{"compound": "In5GaTe2Se4", "system": "free-standing 2D crystal", "method": "GGA-PBEsol", "harmonic mean of the directional hole effective masses [m_e]": 0.232}